C5H11Cl2N3 [P21] was studied in r2SCAN+rVV10, where its calculated minimum direct band gap equals 4.77 eV.
LaAg7Zn5 [Imm2, orthorhombic] was studied in r2SCAN meta-GGA, where its DOS at EF equals 0.38 per eV per atom.
Within r2SCAN+U, Rb4TlNi3F12 [Im-3m, cubic] is found to have an EFG asymmetry parameter η at the Ni site of 0.00, an abs(CQ) for Ni of 24.1 MHz and a max. NQR freq. (Ni) of 12.1 MHz.
Within r2SCAN meta-GGA, Zr2Mn3Fe [Ama2, orthorhombic] is found to have a shear modulus μ of 67.0 GPa, an elastic modulus (E) of 159 GPa, a Poisson's ratio of 0.19, a ρ of 6.96 g/cm3, a bulk modulus of elasticity of 85.2 GPa and a universal elastic anisotropy index of 0.06.
CaCu2GeSi [I4mm, tetragonal] was studied in r2SCAN meta-GGA, where its DOS at EF equals 0.29 per eV per atom.
NiRuIr4 [Pmmm] was studied in r2SCAN meta-GGA, where its abs(CQ) for Ru equals 26.0 MHz and its max. NQR freq. (Ru) equals 7.63 MHz.
Within r2SCAN meta-GGA, FePd4Au3 [P4/mmm, tetragonal] is found to have a magnetic polarization J of 0.37 T and a spin polarisation at the Fermi level of -28 %.
Within r2SCAN+U, CrVO4-type titanium(III) orthophosphate is found to have a mh* (∥ c) of 5.5 m_e, a hole effective mass along [100] of 9.0 m_e and a hole effective mass along [010] of 47 m_e.
HfTi2V [P4/mmm] was studied in r2SCAN meta-GGA (remark: metallic, and in good metals electrons carry most of the heat), where its K/G equals 2.13, its longitudinal wave velocity equals 4.94 km s⁻¹, its sound velocity vT (shear mode) equals 2.65 km s⁻¹, its average speed of sound equals 2.96 km s⁻¹, its Debye characteristic temperature equals 336 K and its lower limit of lattice thermal conductivity equals 0.83 W m⁻¹ K⁻¹.
Na2Co3Cl8 [R-3m, rhombohedral] was studied in r2SCAN+U shifted to the HSE06 gap, where its zero-frequency electronic refractive index equals 1.74, its high-frequency dielectric constant ε∞ equals 3.04, its refractive index at 589 nm equals 1.77, its static electronic birefringence equals 0.025, its birefringence value (Δn) at λ = 589 nm equals 0.027 and its constringence equals 37.
Within r2SCAN+rVV10, RhPS4 [P-1, triclinic] is found to have an energy above the convex hull of 81 meV/atom, an E_coh of 3.98 eV atom⁻¹ and a ρ of 3.38 g/cm3.
Within r2SCAN+U, FePuF6 [P-1, triclinic] is found to have a mean atomic volume of 15.3 Å³/atom.
Within r2SCAN+rVV10, Tl2PdCl4 [P4/mmm, tetragonal] is found to have a shear modulus μ of 9.3 GPa, an elastic modulus (E) of 24.1 GPa, a Poisson's ratio of 0.29, a ρ of 5.26 g/cm3, a bulk modulus of elasticity of 19.5 GPa and a universal elastic anisotropy index of 0.39.
Ca3Ir2C [C2/c, monoclinic] was studied in r2SCAN meta-GGA, where its volume-normalized absorption cross section of a small nanosphere in water (400–700 nm) equals 15 μm²/μm³ and its volume-normalized absorption cross section of a small nanosphere in water (700–1350 nm) equals 6.2 μm²/μm³.
Within r2SCAN meta-GGA, the 119Sn Mössbauer effect in Sc6Sn2CN [P4/mmm, tetragonal] is found to have a Sn isomer shift δ (vs. CaSnO3 or SnO2) of 1.59 mm/s, a ΔEQ(Sn) of 0.01 mm/s, an electric field gradient Vzz at Sn of -0.09 ×10²¹ V/m² and an EFG asymmetry parameter η at the Sn site of 0.00.
Within r2SCAN meta-GGA, VBe12 [I4/mmm] is found to have a ⟨V_Bader⟩(V) of 11.1 Å³ and a ⟨V_Bader⟩(Be) of 4.0 Å³.
NiPd2Pt2 [I4/mmm, tetragonal] was studied in r2SCAN meta-GGA, where its avg. Bader charge (Ni) equals 0.51 e, its avg. Bader charge (Pd) equals 0.04 e and its avg. Bader charge (Pt) equals -0.29 e.
NaCu2PaCl8 [P-1, triclinic] was studied in r2SCAN+rVV10, where its effective density of states in the valence band at 300 K equals 7.4e+20 cm^-3 and its VB1–VB2 splitting equals 0.17 eV.
BaNiGa [P2_1/c, monoclinic] was studied in r2SCAN meta-GGA, where its ⟨V_Bader⟩(Ba) equals 29.4 Å³, its ⟨V_Bader⟩(Ni) equals 20.4 Å³ and its ⟨V_Bader⟩(Ga) equals 26.3 Å³.
BaZn11Al [C2/m, monoclinic] was studied in r2SCAN meta-GGA, where its plasma energy ħω_p equals 4.99 eV, its RMS Fermi velocity equals 8.89 ×10⁵ m/s, its electrical resistivity times electron MFP equals 18.9 ×10⁻¹⁶ Ω m², its lowest plasma frequency ωp equals 4.28 eV, its plasma frequency along the direction where it is highest equals 6.12 eV and its ρλ along the most favorable axis equals 13.6 ×10⁻¹⁶ Ω m².
Within r2SCAN meta-GGA, SrMg2Ge [P4/nmm, tetragonal] is found to have a Sr 4d partial density of states at the Fermi level per eV per Sr atom of 0.21, a Ge 4s partial density of states at the Fermi level per eV per Ge atom of 0.011 and a Ge 4p partial density of states at the Fermi level per eV per Ge atom of 0.042.
Within r2SCAN meta-GGA, MgRhCuZn [F-43m, cubic] is found to have a CIE L* of 80, a colour parameter a* of 3, a color parameter b* of 10 and a C* of 11.
CoAl5 [Pmma, orthorhombic] was studied in r2SCAN meta-GGA, where its plasma energy ħω_p equals 5.31 eV, its RMS Fermi velocity equals 7.84 ×10⁵ m/s, its electrical resistivity times electron MFP equals 14.4 ×10⁻¹⁶ Ω m², its lowest plasma frequency ωp equals 4.31 eV, its plasma frequency along the direction where it is highest equals 6.13 eV and its ρλ along the most favorable axis equals 11.2 ×10⁻¹⁶ Ω m².
MgCoSi [P4/nmm] was studied in r2SCAN meta-GGA, where its electric field gradient Vzz at Mg equals -1.06 ×10²¹ V/m², its EFG asymmetry parameter η at the Mg site equals 0.00, its abs(CQ) for Mg equals 5.10 MHz, its max. NQR freq. (Mg) equals 1.53 MHz, its electric field gradient Vzz at Co equals -2.39 ×10²¹ V/m² and its EFG asymmetry parameter η at the Co site equals 0.00.